Computed values

- amorphous In-Ga-Zn-O (In:Ga:Zn = 4:1:1), In atom (with a share of the trapped electrons; neighbours O at 2.15, 2.21, 2.24 and 2.35 Å; nearest metal Ga at 2.71 Å; 4.44 Å from the defect) at an O vacancy holding one H (charge -1; as H on metal; the missing O was bonded to 2 In and 2 Ga; nearest metals Ga at 1.8 Å, Ga at 2.2 Å, In at 2.3 Å, In at 2.3 Å and Ga at 3.4 Å): HSE06 on r2SCAN geometries (remark: such values missed their lab check, which had only other elements; a learned potential made the glass; the structure isn't a minimum in HSE06; it may ionize in a larger cell; metals trap two of the electrons, and in HSE06 such forms are almost never as stable as charge +1) quadrupole coupling C_Q of ¹¹⁵In -249 MHz, field-gradient asymmetry η 0.60
- reduced-density amorphous InGaZnO4 (ρ = 5.53 g cm⁻³), In atom (with a share of the trapped electrons; neighbours O at 2.14, 2.23 and 2.25 Å; nearest metal Zn at 2.67 Å; 2.87 Å from the defect) at an O vacancy holding one H (charge -1; as H on metal; the missing O was bonded to 1 In, 1 Ga and 1 Zn; nearest metals Zn at 1.8 Å, In at 2.4 Å, Ga at 2.8 Å, In at 2.9 Å and Zn at 3.0 Å): LAK on r2SCAN geometries (remark: such values missed their lab check, which had only other elements; a learned potential made the glass; metals trap two of the electrons, and in HSE06 such forms are almost never as stable as charge +1; includes a lasting rearrangement of the glass) quadrupole coupling C_Q of ¹¹⁵In -340 MHz, field-gradient asymmetry η 0.75
- amorphous In-Ga-Zn-O (In:Ga:Zn = 4:2:3), In atom (bonded to 5 O; 3.20 Å from the defect) at an O vacancy holding one H (charge -1; as H on metal; the missing O was bonded to 1 In, 1 Ga and 2 Zn; nearest metals Zn at 1.6 Å, In at 2.0 Å, In at 2.2 Å, Zn at 2.3 Å and Ga at 3.0 Å): HSE06 on r2SCAN geometries (remark: such values missed their lab check, which had only other elements; a learned potential made the glass; it may ionize in a larger cell; metals trap two of the electrons, and in HSE06 such forms are almost never as stable as charge +1) quadrupole coupling C_Q of ¹¹⁵In 163 MHz
- amorphous In-Ga-O with In:Ga = 3:1, In atom (bonded to 5 O at 2.02 to 2.34 Å), pristine, quenched model 2: r²SCAN (remark: such values missed their lab check, which had only other elements; a learned potential made the glass) quadrupole coupling C_Q of ¹¹⁵In 364 MHz, field-gradient asymmetry η 0.58
- amorphous In-Ga-O with In:Ga = 1:1, In atom (neighbours O at 2.08, 2.15, 2.19, 2.21, 2.24 and 2.39 Å; nearest metal In at 3.18 Å; 3.15 Å from the defect) at interstitial H (charge +1; as a hydroxyl; nearest metals Ga at 2.3 Å, Ga at 2.3 Å, Ga at 2.5 Å, Ga at 2.9 Å and In at 3.2 Å): LAK on r2SCAN geometries (remark: such values missed their lab check, which had only other elements; a learned potential made the glass) quadrupole coupling C_Q of ¹¹⁵In 267 MHz, field-gradient asymmetry η 0.49
- In2O3 with an amorphous structure, In atom (bonded to 5 O; 2.58 Å from the defect) at interstitial H (charge +1; as a hydroxyl; nearest metals In at 2.6 Å, In at 2.6 Å, In at 2.9 Å, In at 3.0 Å and In at 3.2 Å): HSE06 on r2SCAN geometries (remark: such values missed their lab check, which had only other elements; a learned potential made the glass) quadrupole coupling C_Q of ¹¹⁵In 174 MHz
- amorphous In-Ga-Zn-O (In:Ga:Zn = 3:1:1), In atom (bonded to 6 O; 3.66 Å from the defect) at an O vacancy holding two H (charge 0; as two H on metals; the missing O was bonded to 3 In and 1 Ga; nearest metals Ga at 1.8 Å, In at 2.3 Å, In at 2.7 Å, In at 2.7 Å and In at 3.4 Å): r²SCAN (remark: such values missed their lab check, which had only other elements; a learned potential made the glass) quadrupole coupling C_Q of ¹¹⁵In -142 MHz, field-gradient asymmetry η 0.69
- amorphous In-Ga-Zn-O (In:Ga:Zn = 10:1:1), In atom (bonded to 6 O; 3.39 Å from the defect) at an O vacancy holding one H (charge +1; as H on metal; the missing O was bonded to 2 In, 1 Ga and 1 Zn; nearest metals In at 2.1 Å, Zn at 2.2 Å, In at 2.2 Å, Ga at 2.4 Å and In at 3.6 Å): r²SCAN (remark: such values missed their lab check, which had only other elements; a learned potential made the glass; the sign means little, as η is near 1) quadrupole coupling C_Q of ¹¹⁵In -137 MHz, field-gradient asymmetry η 0.94
- amorphous In-Zn oxide (In:Zn = 5:1), In atom (bonded to 5 O and 1 H; to 6 O without the defect; 2.03 Å from the defect) at interstitial H (charge -1; as H on metal; nearest metals In at 1.9 Å, In at 2.0 Å, In at 2.7 Å, In at 2.9 Å and In at 3.4 Å): HSE06 on r2SCAN geometries (remark: such values missed their lab check, which had only other elements; a learned potential made the glass; usually not the lowest form at this charge; includes a lasting rearrangement of the glass) quadrupole coupling C_Q of ¹¹⁵In -174 MHz
- amorphous In-Zn-O with In:Zn = 1:1, In atom (bonded to 5 O; 2.07 Å from the defect) at an O vacancy (charge +2; the missing O was bonded to 4 In; nearest metals In at 2.1 Å, In at 2.3 Å, In at 2.6 Å, In at 2.7 Å and Zn at 3.0 Å): LAK on r2SCAN geometries (remark: such values missed their lab check, which had only other elements; a learned potential made the glass; includes a lasting rearrangement of the glass) quadrupole coupling C_Q of ¹¹⁵In -295 MHz
- amorphous In-Ga-O with In:Ga = 2:1, In atom (bonded to 6 O; 2.38 Å from the defect) at an O vacancy holding two H (charge +2; as one H on metal and a hydroxyl; the missing O was bonded to 4 In; nearest metals In at 2.1 Å, In at 2.2 Å, In at 2.3 Å, In at 2.6 Å and In at 3.6 Å): r²SCAN (remark: such values missed their lab check, which had only other elements; a learned potential made the glass; the sign means little, as η is near 1) quadrupole coupling C_Q of ¹¹⁵In -127 MHz, field-gradient asymmetry η 0.93
- amorphous In-Ga-Zn-O (In:Ga:Zn = 2:2:1), In atom (bonded to 5 O; to 6 O without the defect; 3.42 Å from the defect) at interstitial H (charge -1; as a hydroxyl; nearest metals In at 2.6 Å, Ga at 2.7 Å, In at 2.8 Å, In at 2.9 Å and In at 2.9 Å): HSE06 on r2SCAN geometries (remark: such values missed their lab check, which had only other elements; a learned potential made the glass; the structure isn't a minimum in HSE06; metals trap two of the electrons, and in HSE06 such forms are almost never as stable as charge +1; includes a lasting rearrangement of the glass) quadrupole coupling C_Q of ¹¹⁵In -284 MHz
- amorphous In-Ga-Zn-O (In:Ga:Zn = 3:1:2), In atom (bonded to 6 O at 2.10 to 2.36 Å), pristine, quenched model 6: r2SCAN with semicore states (remark: such values missed their lab check, which had only other elements; a learned potential made the glass) quadrupole coupling C_Q of ¹¹⁵In -112 MHz
- amorphous In-Ga-Zn-O (In:Ga:Zn = 2:1:1), In atom (bonded to 6 O; 3.14 Å from the defect) at interstitial H (charge -1; as H on metal; nearest metals Ga at 1.9 Å, In at 2.0 Å, Zn at 2.5 Å, In at 3.0 Å and In at 3.1 Å): LAK on r2SCAN geometries (remark: such values missed their lab check, which had only other elements; a learned potential made the glass; usually not the lowest form at this charge) quadrupole coupling C_Q of ¹¹⁵In -102 MHz
- amorphous In-Ga-O with In:Ga = 1:2, In atom (bonded to 5 O; 3.81 Å from the defect) at an O vacancy (charge +2; the missing O was bonded to 4 In; nearest metals In at 2.0 Å, In at 2.2 Å, In at 2.5 Å, Ga at 3.2 Å and In at 3.5 Å): HSE06 on r2SCAN geometries (remark: such values missed their lab check, which had only other elements; a learned potential made the glass; includes a lasting rearrangement of the glass; the sign means little, as η is near 1) quadrupole coupling C_Q of ¹¹⁵In 213 MHz